DFT results

With DFT (r2SCAN), we obtain for the Br_O defect (next to 1 Nb) in tetragonal perovskite KNbO₃ (1 in 18) a calculated widest gap near the Fermi level of 2.085 eV and a calculated gap between filled and empty levels of 0.000 eV.
Calculations on KGdTe₂ (R-3m) with hybrid DFT (HSE06) (remark: doubtful: the k-points may have missed a band edge, or a crossing of bands) yield a calculated widest gap near the Fermi level of 2.375 eV and a calculated gap between filled and empty levels of 2.375 eV.
With hybrid DFT (HSE06), we obtain for CaPdF₅ (C2/c) (remark: doubtful: a missing or small moment may come from starting with too little spin, or none) a calculated widest gap near the Fermi level of 3.254 eV and a calculated gap between filled and empty levels of 0.000 eV.
With GAM, we obtain for Mg3Pb4Se7 (C2/m) a calculated widest gap near the Fermi level of 0.956 eV and a calculated gap between filled and empty levels of 0.956 eV.